DFT results

Compound, Case, Method, Remark, Harmonic frequency ω [cm⁻¹]
"alpha-cristobalite SiO2(101) with mixed OSiMe3/OH termination (2.4 and 2.4 groups/nm², respectively)", "band of the antisymmetric Si-C stretch of CH3 bonded to Si (mixed with the rock of CH3 bonded to Si; motion of the slab's own bonds; one mode per cell) at the reacting site before the step O-H* + HfCl4 → O-HfCl3* + HCl, 1.6 nm² per periodic cell", PBEsol, "such values missed their lab check in r2SCAN+rVV10; one of several forms of this termination; less sure, as it couples to atoms that were held", 777